Mg/Si co-doped zinc-blende AlN (4.17% Mg and 4.17% Si, as fractions of cation sites), σ = 0, single SQS configuration, Al44Mg2Si2N48 by r2SCAN+rVV10 (remark: not checked against measurements) → relative energy (wurtzite phase = 0) 56.1 meV per formula unit